At the MACE-MPA-0 (machine-learned potential) level, KBiHf2O6 (space group P4/mmm, #123) shows a bulk modulus B of 167 GPa.